Simulation summary

With r2SCAN+rVV10, we obtain for AuNb4P2S20 (space group C2/c) a net magnetic moment μ of 0.0 Bohr magnetons per atom.
With DFT (r2SCAN), we obtain for Nd2CdGe2 (space group P4/mbm) a mean atomic volume of 24 Å3/atom.
Calculations on ZrCuZn (space group Immm) with DFT (r2SCAN) yield a shortest Cu–Zn bond length of 2.53 Å and a nearest-neighbour Zr–Zr distance of 2.80 Å.
With r2SCAN+U, we obtain for MgFe3Cr8O16 (space group P-4m2) a hole eff. mass (ab plane) of 8.7 mₑ and an effective mass of holes in the c direction of 32 mₑ.
With DFT (r2SCAN), we obtain for Sc3Ru3BP2 (space group P-62m) a stiffness coefficient c11 of 359 GPa, a stiffness coefficient c12 of 120 GPa, a stiffness coefficient c13 of 114 GPa, a stiffness coefficient c33 of 272 GPa and a stiffness coefficient c44 of 128 GPa.
With DFT (r2SCAN), we obtain for ScZr2Co2 (space group P4/mbm) a K_0 of 107 GPa.
Calculations on FeAu5 (space group C2/m) with DFT (r2SCAN) yield a nearest-neighbour Au–Au distance of 2.81 Å and a shortest Fe–Au bond length of 2.82 Å.
Calculations on BaMgAg2Ga (space group Imm2) with DFT (r2SCAN) yield a shortest Ag–Ga bond length of 2.65 Å, a shortest Mg–Ga bond length of 2.80 Å and a shortest Ba–Ag bond length of 3.47 Å.
With r2SCAN+U, we obtain for CuZnP2O7 (space group P-1) a 2p-projected electron count per O site in the occupied bands of 5.1 and a barycentre of the filled part of the O 2p band referenced to the valence band edge E_v of -3.22 eV.
Calculations on W3Co20B6 (space group Fm-3m) with DFT (r2SCAN) yield a density of states at the Fermi energy of 0.78 per eV per atom.
Calculations on BiPaMoO6 (space group P-31c) with DFT (r2SCAN) yield a hole eff. mass (ab plane) of 14 mₑ and an effective mass of holes in the c direction of 17 mₑ.
With r2SCAN+rVV10, we obtain for ordered Sr1.5Ca0.5Pd (space group C2/m) a density of states at the Fermi energy of 0.43 per eV per atom.
Calculations on Ca2Pt7GaSi3 (space group I-4m2) with DFT (r2SCAN) yield a shortest Pt–Si bond length of 2.35 Å, a shortest Pt–Ga bond length of 2.83 Å, a nearest-neighbour Pt–Pt distance of 2.83 Å and a shortest Ca–Pt bond length of 3.08 Å.
Calculations on RbEuMo2O8 (space group P4/nnc) with r2SCAN shifted to the HSE06 gap yield a RI (long-wavelength limit) of 1.91, an ε_inf of 3.66, a refractive index n (λ = 589 nm) of 1.96, a static electronic birefringence of 0.023, an optical birefringence at 589 nm of 0.025 and an Abbe number (ν_d) of 22.
Calculations on Zn3Fe8GaO16 (space group Pm) with r2SCAN+U yield a shear modulus G of 73.8 GPa, a Young's modulus of 195 GPa, a Poisson coefficient of 0.32, a calculated density of 5.35 g/cm^3, a bulk modulus (K) of 185 GPa and an elastic anisotropy (universal index) of 0.32.
Calculations on Mo2Ir2PtB5 (space group Imm2) with DFT (r2SCAN) yield a 2p-projected electron count per B site in the occupied bands of 2.4 and an occupied B 2p band center relative to the Fermi level of -5.20 eV.
With DFT (r2SCAN), we obtain for Rh2ZrSb (space group P63/mmc) a main component V_zz of the EFG tensor at Sb of 15.6 ×10²¹ V/m², a Sb quadrupolar asymmetry parameter η_Q of 0.00, a Sb quadrupolar coupling magnitude of 205 MHz and a highest NQR transition frequency for Sb of 61.5 MHz.
Calculations on Na3LuAt6 (space group C2) with r2SCAN+rVV10 yield a 5d-projected electron count per Lu site in the occupied bands of 1.8, a barycentre of the filled part of the Lu 5d band referenced to the valence band edge E_v of -2.36 eV, a 4f-projected electron count per Lu site in the occupied bands of 14, a barycentre of the filled part of the Lu 4f band referenced to the valence band edge E_v of -4.67 eV, a 6p-projected electron count per At site in the occupied bands of 5.5 and a barycentre of the filled part of the At 6p band referenced to the valence band edge E_v of -1.28 eV.
Calculations on CrSb(PO4)2 (space group P21/m) with hybrid DFT (HSE06) yield a calculated band gap of 4.1 eV.
Calculations on Rb3K3PuBr8 (space group R-3m) with r2SCAN+U yield a net magnetic moment μ of 0.4 Bohr magnetons per atom.
Calculations on Nb4Pt5Sn5 (space group I-4) with hybrid DFT (HSE06) yield a calculated lowest direct bandgap of 1.67 eV, a calculated E_g^SOC of 1.31 eV and a calculated E_g^dir (with SOC) of 1.64 eV.
With DFT (r2SCAN), we obtain for LaAuIn5 (space group P4/mmm) a calculated band gap of 0.0 eV.
Calculations on MgRuSn (space group P4/nmm) with DFT (r2SCAN) yield a density of states at the Fermi energy of 0.41 per eV per atom.
With DFT (r2SCAN), we obtain for K2CrH5 (space group P4/mmm) a maximum local spin magnetic moment μ_spin within a sphere of 2.18 Bohr magnetons.